When HfZn3Al3 [R-3m] is calculated with DFT (PBEsol), the elastic Debye temperature θ_D is 378.0 K.
When Ir1 Mo3 Ta4 [Pmmm, no. 47] is calculated with DFT (PBEsol), the elastic Debye temperature θ_D is 345.6 K.
We ran MACE-MPA-0 (machine-learned potential) on As1 Co1 P1 [P21/c, no. 14] and found that its elastic Debye temperature θ_D is 535.6 K.
When Br1 Cl1 H4 Hg2 N2 [Pmm2, no. 25] is calculated with DFT-LDA, the elastic Debye temperature θ_D is 190.8 K.
We ran PET-OMat-S (machine-learned potential) on Ni2 Rh1 Sc3 Si3 [Amm2, no. 38] and found that its elastic Debye temperature θ_D is 493.1 K.
We ran SevenNet-0 (machine-learned potential) on Pt2Fe3Si2 [C2/m] and found that its elastic Debye temperature θ_D is 273.0 K.
When Ag1 Au1 Cu2 Sn2 [Cmcm, no. 63] is calculated with DFT (PBEsol), the elastic Debye temperature θ_D is 209.7 K.
When ZrTa2WC4 [C2/m] is calculated with r2SCAN meta-GGA, the elastic Debye temperature θ_D is 594.5 K.